Computed values

| crystal | symmetry | system | functional | remark | result |
|---|---|---|---|---|---|
| MoCr₂Ge₆ | C222 | on the lattice of MoCr2Si6 | HSE03 | - | calculated smallest direct gap 1.000 eV |
| Rb₂PdAgF₆ | I4/mmm | -1% uniaxial strain along [001] | DFT-PBE | - | density of states within about 0.2 eV of the Fermi level 0.363 states/eV per atom |
| In₄NPAs₂ | Cm | - | DFT-PBEsol | - | lowest optical phonon at the zone centre (negative if imaginary) 30.86 cm⁻¹ |
| ordered Cd₀.₄Zn₀.₆O | Imm2 | - | DFT-PBEsol | - | energy of formation -1.3 eV/atom |
| Cs₂KCoF₅ | P4/mbm | - | PBE+U | - | net moment 0.3 μB/atom |
| Ta₂HfSi₆ | C222 | - | DFT-PBE | - | energy of formation -0.5 eV/atom |
| KLaRu₂O₆ | Amm2 | +3.6% biaxial strain in the (001) plane | DFT-PBE | - | energy relative to the unstrained cell 30.57 meV/atom; mean in-plane stress, positive in tension 10.76 GPa |
| SnSiO4 | P2 | - | DFT (LDA) | doubtful: it includes the strain energy of another functional's geometry | energy of formation -2.3 eV/atom |
| inverse spinel Mg₂SnO₄ | Imma | - | PET-MAD-S 1.6 (machine-learned potential) | - | volume 12 Å³/atom |
| ordered Sn₀.₂₅Si₀.₇₅O₂ | Immm | +3% biaxial strain in the (010) plane, other dimensions held | DFT-PBEsol | - | mean distance to the nearest neighbour 1.834 Å; shortest distance from Si to its first shell of neighbours 1.778 Å; longest distance from Si to its first shell of neighbours 2.047 Å |
| CuIrAl | Pmmm | - | DFT-PBEsol | - | calculated band gap 0.0 eV |
| ordered In₀.₅Ga₀.₅N | R3m | - | DFT-PBE | - | volume 14 Å³/atom |